DFT results

VZnCuO₄ in R3̄, #148 | r2SCAN+U | K0 95 GPa
ZnN₄H₈Cl₂ in C2/m, #12 | r2SCAN+rVV10 | total magnetic moment per atom 0.0 μB/atom
CuLi₂PO₄ in Pmn2₁, #31 | r2SCAN+U | K0 88 GPa
(104) CuNiCaP₂ surface in P4/nmm, #129, spin polarisation off | DFT (r2SCAN) | γ_surf 0.9 J m-2
TaZr₃O₃NS₄ in P2₁, #4 | hybrid DFT (HSE06) | computed band gap 3.1 eV
zircon-type lutetium phosphate | hybrid DFT (HSE06) | computed lowest direct bandgap 8.00 eV; vs observed: band gap = 8.27 eV (approximate value)
Nb₂MgO₄ in Pnnm, #58 | DFT (r2SCAN) | total magnetic moment per atom 0.0 μB/atom
ThPd₂S₄ in I4₁/a, #88 | DFT (r2SCAN) | modulus of rigidity 26 GPa | E-modulus 72 GPa